DFT results

With TPSS, we obtain for SrMgC2O6 (Pmc21) a hole eff. mass (directional harmonic avg.) of 2.397 m_0.